{"formula": "4H-SiC", "case": "F(i)-B(C) associate, 4H polytype, charge +4, Cs symmetry, atom: the defect's F, with 2 Si as neighbours", "xc": "r²SCAN", "highest single-atom vibrational wavenumber with all other atoms frozen [1/cm]": 464, "Einstein-oscillator wavenumber ν̃_E for one atom vibrating along its second-stiffest axis in an otherwise rigid lattice [1/cm]": 271, "Einstein wavenumber along the softest principal axis (all other atoms fixed) [1/cm]": 258}